rVV10 run on Al3B5N5P3 (Cm, no. 8), sheet, 1L (remark: doubtful) finished: electron affinity χ = 3.96 eV